Calculated properties

Calculations on a (11-20)-oriented WHfN2 surface (P-6m2) (8.8 Å slab) with PBE yield a nearest-neighbor distance averaged over all atoms of 2.129 angstrom, a film thickness t from the outermost nuclear positions of 7.552 angstrom and a smallest interatomic separation of 2.018 angstrom.

With r2SCAN, we obtain for a (11-20)-oriented GaBN2 surface (P3m1) (7.2 Å slab) a nearest-neighbor distance averaged over all atoms of 1.603 angstrom, a film thickness t from the outermost nuclear positions of 6.056 angstrom and a smallest interatomic separation of 1.433 angstrom.

With PBEsol, we obtain for the (10-10) surface of wurtzite GaN (P63mc) (11.0 Å film) a nearest-neighbor distance averaged over all atoms of 1.890 angstrom, a film thickness t from the outermost nuclear positions of 9.146 angstrom and a smallest interatomic separation of 1.810 angstrom.

Calculations on a (110)-oriented rock-salt InP surface (Fm-3m) (3.9 Å slab) with PBE yield a nearest-neighbor distance averaged over all atoms of 2.547 angstrom, a film thickness t from the outermost nuclear positions of 2.224 angstrom and a smallest interatomic separation of 2.547 angstrom.

Calculations on a (010)-oriented B27 TiSi surface (7.2 Å slab) with PBEsol yield a nearest-neighbor distance averaged over all atoms of 2.437 angstrom, a film thickness t from the outermost nuclear positions of 5.635 angstrom and a smallest interatomic separation of 2.350 angstrom.

With PBEsol, we obtain for the (100) surface of ZrO2 (P42/nmc) (10.8 Å film) a nearest-neighbor distance averaged over all atoms of 2.030 angstrom, a film thickness t from the outermost nuclear positions of 9.408 angstrom and a smallest interatomic separation of 1.998 angstrom.

Calculations on a (101)-oriented TlNi2S2 surface (I4/mmm) (3.6 Å slab) with PBEsol yield a nearest-neighbor distance averaged over all atoms of 2.305 angstrom, a film thickness t from the outermost nuclear positions of 2.461 angstrom and a smallest interatomic separation of 2.077 angstrom.

With PBE, we obtain for the (001) facet of argutite (GeO2) (10.2 Å slab) a nearest-neighbor distance averaged over all atoms of 1.861 angstrom and a film thickness t from the outermost nuclear positions of 9.080 angstrom.